DFT (r2SCAN) gives the (311̄) surface of Pb₃CdRu₄O₁₄ (lead cadmium ruthenium oxide) (C2, #5) a surface energy σ of 0.94 J m-2.